* AgAuGa4 intermetallic in P4/mmm, 197Au Mössbauer spectrum: r²SCAN quadrupole splitting (Au) 0.25 mm/s, field gradient Vzz (Au) 2.35 ×10²¹ V/m², field gradient's asymmetry (Au) 0.00
* rubidium iridium chloride RbIrCl6 in R-3m, 193Ir Mössbauer spectrum: r²SCAN+rVV10 quadrupole splitting (Ir) -5.09 mm/s, field gradient Vzz (Ir) -33.0 ×10²¹ V/m², field gradient's asymmetry (Ir) 0.00
* barium strontium iridium oxide BaSrIrO4 in I4mm: r²SCAN field gradient Vzz (Ir) -14.6 ×10²¹ V/m², field gradient's asymmetry (Ir) 0.00, quadrupole coupling size (Ir) 287 MHz, highest NQR line (Ir) 144 MHz
* Ag3MnO4 in C2/c: r²SCAN+SOC orbital moments (spins along [1 0 0.17], Mn) -0.026 μB, orbital moments (spins along b, Mn) -0.019 μB
* iron osmium chloride Fe2OsCl8 in P-1: r²SCAN+U+rVV10 mean Bader charge (Fe) 1.35 e, mean Bader charge (Os) 1.50 e, mean Bader charge (Cl) -0.52 e
* Ca3AlN3 in P21/c, holes: HSE06+SOC highest power factor over relaxation time (300 K) 14 ×10¹⁰ W/(m K² s), highest power factor over relaxation time (600 K) 16 ×10¹⁰ W/(m K² s), highest power factor over relaxation time (900 K) 16 ×10¹⁰ W/(m K² s)
* Co3Pt intermetallic in C2/m: r²SCAN+SOC orbital moments (spins along [−0.61 0 1], Pt) 0.091 μB
* Bi2Ga4O9 in Pbam, holes: r²SCAN+SOC Seebeck coefficient at 300 K (doping 1e+18 per cm³) 784 μV/K, Seebeck coefficient at 300 K (doping 1e+19 per cm³) 586 μV/K, Seebeck coefficient at 300 K (doping 1e+20 per cm³) 389 μV/K, Seebeck coefficient at 300 K (doping 1e+21 per cm³) 195 μV/K
* Ca12Au6Al in Im-3: r²SCAN quadrupole coupling size (Au) 259 MHz, highest NQR line (Au) 134 MHz
* BaMgPt2Zn intermetallic in I-4m2: r²SCAN field gradient Vzz (Pt) -21.8 ×10²¹ V/m², field gradient's asymmetry (Pt) 0.60
* Mg2Ni3Zn intermetallic in P63/mmc: r²SCAN lowest plasmon 11.77 eV
* CaMg3(CO3)4 in R32, at 300 K: r²SCAN frequency below which heat is carried (50%) 102 cm-1, frequency below which heat is carried (90%) 235 cm-1
* La3PtIn intermetallic in C2/m: r²SCAN field gradient Vzz (Pt) -30.9 ×10²¹ V/m², field gradient's asymmetry (Pt) 0.70
* MnNi2Pd8 intermetallic in C2/m: r²SCAN mean Bader basin volume (Mn) 10.7 Å³, mean Bader basin volume (Ni) 11.1 Å³, mean Bader basin volume (Pd) 15.5 Å³
* Cu2HgSiSe3S in Cm: r²SCAN rms displacement at 298 K (Cu, a) 0.136 Å, rms displacement at 298 K (Cu, b) 0.131 Å, rms displacement at 298 K (Cu, c) 0.137 Å, rms displacement at 298 K (Hg, a) 0.156 Å, rms displacement at 298 K (Hg, b) 0.135 Å, rms displacement at 298 K (Hg, c) 0.150 Å
* erbium iridium boride ErIr3B2 in P6/mmm: r²SCAN field gradient Vzz (Ir) 17.0 ×10²¹ V/m², field gradient's asymmetry (Ir) 0.49, quadrupole coupling size (Ir) 335 MHz, highest NQR line (Ir) 174 MHz, field gradient Vzz (B) -0.33 ×10²¹ V/m²